r2SCAN meta-GGA predicts that the hexagonal Ag2Pd3Y3 (10-11) surface in P63/mcm (6.6 Å thick layer) has a density of states within about 0.2 eV of the Fermi level of 0.569 states/eV per atom.
DFT (PBEsol) gives a (10-11) film of IrRh2In4 (about 8 Å thick (on the ordered crystal's own axes)) a lattice constant a of 4.493 Å, a lattice constant b of 14.71 Å, a mean distance to the nearest neighbour of 2.640 Å and a height between the outermost atoms of 6.703 Å.
DFT-LDA gives the As_Sb defect (4-fold site) in tetragonal Ni4La2GeSb3 in P-4m2 (site fraction 1/12) a density of states within about 0.4 eV of the Fermi level of 0.544 states/eV per atom.
r2SCAN+rVV10+SOC gives the I_Se defect in monoclinic SnHgCu2S3Se in Cm (site fraction 1/4) (remark: doubtful: it includes the strain energy of another functional's geometry) a substitution energy of 0.84 eV.